DFT results

According to SevenNet-l3i5 (machine-learned potential), B₆AlSb₇ (R3) has a cell volume per atom of 20.0 A^3/atom. According to PET-OMat-S (machine-learned potential), SrLa₂Sn₃O₉ (P3̄m1) (at 5 GPa) has a cell volume per atom of 14.5 A^3/atom. At the r2SCAN meta-GGA level, NbTiO₄ (I4̄m2) shows an E_f of -3.02 eV/atom. According to HSE06@PBE, AlBNP (P6̄m2) has a theoretical minimum vertical band gap of 0.787 eV.